Computed values

clean Ir(111), surface Ir atom (bonded to 9 Ir, and to In of the adsorbate; level with the adsorbate-free surface's top heavy atom; one of 3 alike) beside reacted InMe3 (split into CH3In (on Ir) and 2 × CH3 (on Ir)), coverage 0.98 per nm²
functional: PBEsol ΔSCF on r2SCAN+rVV10 geometries
remark: its lab check passed, but had no case like this; other products may be lower
BE(Ir 4f7/2) relative to the Fermi edge with single-line experimental calibration: 60.32 eV
Ir 4f7/2 chemical shift referenced to the substrate's own Ir 4f7/2 line: -0.48 eV